Simulation summary

TaNbGe (space group I4mm) was studied in PET-OMat-S (machine-learned potential), where its ΔH_f equals -0.20 eV per atom.
Within PBEsol, CaLaRhNi (space group Amm2) is found to have a ΔH_f of -0.37 eV per atom.
Within SevenNet-l3i5 (machine-learned potential), BaInZn2Ge (space group Imm2) is found to have a ΔH_f of -0.35 eV per atom.
Within r2SCAN, ordered NiSn0.5Ge1.5 (space group Pn-3m) is found to have a ΔH_f of -0.08 eV per atom.
Within PBEsol, BeOsSn (space group I4mm) is found to have a ΔH_f of 0.01 eV per atom.
CuRh3Al4 (space group Im-3m) was studied in PBEsol, where its ΔH_f equals -0.86 eV per atom.
HfZr4Zn (space group P4/mmm) was studied in r2SCAN, where its ΔH_f equals -0.07 eV per atom.
SrHfIrAl (space group F-43m) was studied in HSE06, where its ΔH_f equals -0.23 eV per atom.
Within r2SCAN, PtAu (space group R-3m) is found to have a ΔH_f of 0.02 eV per atom.
Within LAK, Cd2Si2PSb3 (space group C2) (remark: doubtful: it includes the strain energy of another functional's geometry) is found to have a ΔH_f of -0.04 eV per atom.
TaNb2Sb3 (space group Imm2) was studied in rev-vdW-DF2 (remark: doubtful: it includes the strain energy of another functional's geometry), where its ΔH_f equals -0.09 eV per atom.
FrPdS2 (space group Cmcm) was studied in PBEsol (remark: doubtful: two programs disagree under PBEsol), where its ΔH_f equals -0.57 eV per atom.
Sc3NiZn2 (space group P4/mmm) was studied in AM05 (remark: doubtful: it includes the strain energy of another functional's geometry), where its ΔH_f equals -0.37 eV per atom.
Ni2SnPbO6 (space group R3) was studied in HSE06, where its ΔH_f equals -1.28 eV per atom.
HfTaNbC3 (space group P3m1) was studied in HSE06 (remark: doubtful: it includes the strain energy of another functional's geometry), where its ΔH_f equals -0.86 eV per atom.
Within WC, RbKLiBi (space group P21/m) is found to have a ΔH_f of -0.43 eV per atom.
Within TM, CaLiAl (space group P-62m) (remark: doubtful: it includes the strain energy of another functional's geometry) is found to have a ΔH_f of 0.00 eV per atom.
Na2HfI6 (space group R-3) was studied in vdW-DF, where its ΔH_f equals -1.46 eV per atom.
ordered Mg0.8Cd0.2O (space group C2/m) was studied in AM05 (remark: doubtful: it includes the strain energy of another functional's geometry), where its ΔH_f equals -2.37 eV per atom.
Within N12, Sr2Zn3Al (space group Cm) is found to have a ΔH_f of -0.15 eV per atom.
CuAgIn4 (space group P4/mmm) was studied in PBEsol, where its ΔH_f equals -0.03 eV per atom.
Within PBEsol, Na3VO4 (space group P-43m) is found to have a ΔH_f of -2.16 eV per atom. In experiments on Na3VO4 (phase not stated), the formation enthalpy is -2.2847 eV/atom (298 K).
Within MS0, YAgS2 (space group Pmm2) is found to have a ΔH_f of -1.35 eV per atom.
Within vdW-DF3-opt2, ordered Ta3Te0.5S1.5 (space group Amm2) is found to have a ΔH_f of -0.61 eV per atom.